[HSE06 on r2SCAN+rVV10 geometries] layered hexagonal (held flat) Al0.67Sc0.33N with Ti on 18.8% of the cation sites and compensating vacancies on 6.25% of the cation sites, stress-free, one quasi-random Al20Sc16Ti9N48 cell (remark: not checked against measurements): valence-band maximum relative to that of the wurtzite phase, aligned at the anions = 0.16 eV, ΔCBM vs. wurtzite, anion alignment = -0.05 eV
[HSE06 on r2SCAN+rVV10 geometries] rock salt Al0.75Sc0.25N with Mg on 18.8% of the cation sites and compensating vacancies on 6.25% of the N sites, stress-free, one quasi-random Al27Sc12Mg9N45 cell (remark: not checked against measurements): valence-band maximum relative to that of the wurtzite phase, aligned at the anions = 0.49 eV, ΔCBM vs. wurtzite, anion alignment = 0.56 eV
[HSE06 on r2SCAN+rVV10 geometries] NaCl-type AlN with 12.5% Zn and 12.5% Si substitution on the cation sublattice, stress-free, Al₃₆Zn₆Si₆N₄₈ SQS supercell, one configuration (remark: not checked against measurements): valence-band maximum relative to that of the wurtzite phase, aligned at the anions = 0.35 eV, ΔCBM vs. wurtzite, anion alignment = 0.54 eV
[HSE06 on r2SCAN+rVV10 geometries] zinc blende Al0.67Sc0.33N with In on 8.33% of the cation sites, stress-free, one quasi-random Al28Sc16In4N48 cell (remark: not checked against measurements): valence-band maximum relative to that of the wurtzite phase, aligned at the anions = -0.16 eV, ΔCBM vs. wurtzite, anion alignment = -0.47 eV
[HSE06 on r2SCAN+rVV10 geometries] Be-doped zinc-blende Zn₀.₆₇Mg₀.₃₃O (8.33% of cations replaced), stress-free, Zn₂₈Mg₁₆Be₄O₄₈ SQS supercell, one configuration (remark: not checked against measurements): valence-band maximum relative to that of the wurtzite phase, aligned at the anions = -0.04 eV, ΔCBM vs. wurtzite, anion alignment = -0.10 eV
[HSE06 on r2SCAN+rVV10 geometries] In-doped zinc-blende Al₀.₇₅Sc₀.₂₅N (12.5% of cations replaced), stress-free, Al₃₀Sc₁₂In₆N₄₈ SQS supercell, one configuration (remark: not checked against measurements): valence-band maximum relative to that of the wurtzite phase, aligned at the anions = -0.15 eV, ΔCBM vs. wurtzite, anion alignment = -0.33 eV
[HSE06 on r2SCAN+rVV10 geometries] zinc blende Al0.75Sc0.25N with B on 8.33% of the cation sites, stress-free, one quasi-random Al32Sc12B4N48 cell (remark: not checked against measurements): valence-band maximum relative to that of the wurtzite phase, aligned at the anions = -0.22 eV, ΔCBM vs. wurtzite, anion alignment = -0.46 eV
[HSE06 on r2SCAN+rVV10 geometries] Al₀.₈₃Sc₀.₁₇N with 4.17% cation-site Y doping in the layered-hexagonal (h-BN-type) phase, layers held planar, stress-free, Al₃₈Sc₈Y₂N₄₈ SQS supercell, one configuration (remark: not checked against measurements): valence-band maximum relative to that of the wurtzite phase, aligned at the anions = 1.33 eV, ΔCBM vs. wurtzite, anion alignment = -0.27 eV
[HSE06 on r2SCAN+rVV10 geometries] layered hexagonal (held flat) AlN with Sc on 41.7% of the cation sites, with the dopants filling whole columns along c, stress-free, Al28Sc20N48 cell (remark: not checked against measurements): valence-band maximum relative to that of the wurtzite phase, aligned at the anions = 1.35 eV, ΔCBM vs. wurtzite, anion alignment = -0.53 eV
[HSE06 on r2SCAN+rVV10 geometries] zinc blende Al0.67Sc0.33N with Be on 18.8% of the cation sites and compensating vacancies on 6.25% of the N sites, stress-free, one quasi-random Al23Sc16Be9N45 cell (remark: not checked against measurements): valence-band maximum relative to that of the wurtzite phase, aligned at the anions = -0.18 eV, ΔCBM vs. wurtzite, anion alignment = -0.37 eV
[HSE06 on r2SCAN+rVV10 geometries] zinc blende Al0.67Sc0.33N with Be on 8.33% of the cation sites and O on 8.33% of the anion sites, stress-free, one quasi-random Al28Sc16Be4N44O4 cell (remark: not checked against measurements): valence-band maximum relative to that of the wurtzite phase, aligned at the anions = -0.28 eV, ΔCBM vs. wurtzite, anion alignment = -0.60 eV
[HSE06 on r2SCAN+rVV10 geometries] zinc-blende-type GaN alloyed with Mg and Ti at cation fractions of 12.5% and 12.5%, respectively, stress-free, Ga₃₆Mg₆Ti₆N₄₈ SQS supercell, one configuration (remark: not checked against measurements): valence-band maximum relative to that of the wurtzite phase, aligned at the anions = -0.24 eV, ΔCBM vs. wurtzite, anion alignment = 0.25 eV
[HSE06 on r2SCAN+rVV10 geometries] AlN with dual cation substitution by Sr (4.17%) and Sn (4.17%) in the layered-hexagonal (h-BN-type) phase, layers held planar, stress-free, Al₄₄Sr₂Sn₂N₄₈ SQS supercell, one configuration (remark: not checked against measurements): valence-band maximum relative to that of the wurtzite phase, aligned at the anions = 0.62 eV, ΔCBM vs. wurtzite, anion alignment = 0.13 eV
[HSE06 on r2SCAN+rVV10 geometries] layered hexagonal (held flat) Al0.75Sc0.25N with Hf on 12.5% of the cation sites and compensating vacancies on 4.17% of the cation sites, stress-free, one quasi-random Al28Sc12Hf6N48 cell (remark: not checked against measurements): valence-band maximum relative to that of the wurtzite phase, aligned at the anions = 0.59 eV, ΔCBM vs. wurtzite, anion alignment = -0.24 eV
[HSE06 on r2SCAN+rVV10 geometries] layered hexagonal GaN (layers constrained to be planar) with 50% of the cations replaced by Sc atoms that fill adjacent basal planes one after another, no external stress, supercell composition Ga₂₄Sc₂₄N₄₈ (remark: not checked against measurements): valence-band maximum relative to that of the wurtzite phase, aligned at the anions = 0.57 eV, ΔCBM vs. wurtzite, anion alignment = 0.16 eV
[HSE06 on r2SCAN+rVV10 geometries] Al₀.₆₇Sc₀.₃₃N:Zn (layered hexagonal, planarity enforced, Zn = 18.8% of cations, compensating V_N = 6.25% of N sites), stress-free, Al₂₃Sc₁₆Zn₉N₄₅ SQS supercell, one configuration (remark: not checked against measurements): valence-band maximum relative to that of the wurtzite phase, aligned at the anions = 0.51 eV, ΔCBM vs. wurtzite, anion alignment = 0.24 eV
[HSE06 on r2SCAN+rVV10 geometries] zb-Al₀.₆₇Sc₀.₃₃N supercell whose cation sublattice is 2.08% beryllium and whose anion sublattice is 2.08% oxygen, stress-free, Al₃₁Sc₁₆BeN₄₇O SQS supercell, one configuration (remark: not checked against measurements): valence-band maximum relative to that of the wurtzite phase, aligned at the anions = -0.17 eV, ΔCBM vs. wurtzite, anion alignment = -0.73 eV
[HSE06 on r2SCAN+rVV10 geometries] AlN with dual cation substitution by Zn (8.33%) and V (4.17%) in the layered-hexagonal (h-BN-type) phase, layers held planar, stress-free, Al₄₂Zn₄V₂N₄₈ SQS supercell, one configuration (remark: not checked against measurements): valence-band maximum relative to that of the wurtzite phase, aligned at the anions = 0.86 eV, ΔCBM vs. wurtzite, anion alignment = -0.38 eV
[HSE06 on r2SCAN+rVV10 geometries] In-doped zinc-blende Al₀.₆₇Sc₀.₃₃N (12.5% of cations replaced), stress-free, Al₂₆Sc₁₆In₆N₄₈ SQS supercell, one configuration (remark: not checked against measurements): valence-band maximum relative to that of the wurtzite phase, aligned at the anions = -0.17 eV, ΔCBM vs. wurtzite, anion alignment = -0.33 eV
[HSE06 on r2SCAN+rVV10 geometries] Lu-doped zinc-blende GaN (41.7% of cations replaced), stress-free, Ga₂₈Lu₂₀N₄₈ SQS supercell, one configuration (remark: not checked against measurements): valence-band maximum relative to that of the wurtzite phase, aligned at the anions = 0.01 eV, ΔCBM vs. wurtzite, anion alignment = -0.13 eV
[HSE06 on r2SCAN+rVV10 geometries] silicon-doped zinc blende Al₀.₆₇Sc₀.₃₃N, 6.25% of cation sites, with vacancy compensation on 2.08% of cation sites, stress-free, Al₂₈Sc₁₆Si₃N₄₈ SQS supercell, one configuration (remark: not checked against measurements): valence-band maximum relative to that of the wurtzite phase, aligned at the anions = 0.14 eV, ΔCBM vs. wurtzite, anion alignment = -0.64 eV
[HSE06 on r2SCAN+rVV10 geometries] layered hexagonal (held flat) Al0.67Sc0.33N with P on 8.33% of the anion sites, stress-free, Al₃₂Sc₁₆P₄N₄₄ SQS supercell, one configuration (remark: not checked against measurements): valence-band maximum relative to that of the wurtzite phase, aligned at the anions = 1.00 eV, ΔCBM vs. wurtzite, anion alignment = -0.06 eV
[HSE06 on r2SCAN+rVV10 geometries] zinc blende AlN with Ca on 4.17% of the cation sites and V on 2.08% of the cation sites, stress-free, one quasi-random Al45Ca2VN48 cell (remark: not checked against measurements): valence-band maximum relative to that of the wurtzite phase, aligned at the anions = 0.57 eV, ΔCBM vs. wurtzite, anion alignment = -0.08 eV
[HSE06 on r2SCAN+rVV10 geometries] AlN with dual cation substitution by Mg (16.7%) and Ta (8.33%) in the layered-hexagonal (h-BN-type) phase, layers held planar, stress-free, Al₃₆Mg₈Ta₄N₄₈ SQS supercell, one configuration (remark: not checked against measurements): valence-band maximum relative to that of the wurtzite phase, aligned at the anions = 0.62 eV, ΔCBM vs. wurtzite, anion alignment = -0.54 eV